## tetragonal CaMgSb [I4/mmm, no. 139], uniaxial strain ∥ [001]: -1%
r²SCAN+rVV10 results
DOS within ~0.2 eV of EF: 0.211 states/eV per atom

## Hf2Ti2Ge3 [C2/m]
DFT-PBEsol results
DOS within ~0.2 eV of EF: 0.532 states/eV per atom

## Y2SiGe [Amm2]
MS1 results
DOS within ~0.2 eV of EF: 0.460 states/eV per atom
mean Fermi velocity ⟨vF⟩: 4.848 10⁵ m/s

## tetragonal Pd2Ge [I4/mmm, no. 139]
r²SCAN-L results
DOS within ~0.2 eV of EF: 0.331 states/eV per atom
mean Fermi velocity ⟨vF⟩: 8.397 10⁵ m/s
ΔE (vs. P-62m phase): 77.33 meV atom⁻¹